Simulation summary

[r2SCAN meta-GGA] rhombohedral Cu3AuBe4 (space group R3): bulk modulus B0 = 151 GPa
[HSE06, with r2SCAN's spin-orbit correction] HgCdSi2As4 (space group I-4), wavelength: 940, thickness: 600, diameter: 5, bias: 1.2, gap: HSE06, bands: hse06: calculated bandgap of the photodiode absorber = 0.92 eV
[r2SCAN+rVV10] trigonal Hf2TeO6 (space group P-31m): atomic volume = 12.8 Å^3/atom
[a learned potential, in random cells that it relaxed and DFT didn't] orthorhombic ordered Ge0.75Si0.25O2 (space group Cmmm), pair: Ge Si: ordering energy ΔE_ord from a machine-learned interatomic potential, in cells optimised with that potential and not with DFT = 2 meV per atom